{"compound": "hexagonal ordered Si0.5Ge0.5", "space_group": "P6_3mc", "system": "constrained to the SiSn lattice", "method": "DFT-PBEsol", "mean distance to the closest neighbouring atom [Å]": 2.588, "mean bond length between the Ge site and its 4 nearest neighbours [Å]": 2.594}